Ni2GeSi (Pmm2)
functional: PBEsol
DOS within ~0.2 eV of EF: 0.311 states/eV per atom
avg. Fermi velocity vF: 5.861 10⁵ m/s

Ti2PN (P4/mmm)
functional: PBEsol
DOS within ~0.2 eV of EF: 0.572 states/eV per atom
avg. Fermi velocity vF: 5.221 10⁵ m/s

MoTi3Si3Ge (Pmm2), (001)-plane biaxial strain: -1.2%
functional: PBEsol
DOS within ~0.2 eV of EF: 0.626 states/eV per atom
E_strain: 2.501 meV/atom
avg. in-plane stress (+ = tension): -1.870 GPa

β-SrSi2
functional: PBE
DOS within ~0.2 eV of EF: 0.284 states/eV per atom
modulus of rigidity (Hill average): 37.89 GPa
polycrystalline Young's modulus (Hill): 91.82 GPa